Computed values

* Cd2Nb2O7 (Fd-3m): r2SCAN+rVV10 net magnetic moment μ 0.0 μ_B/atom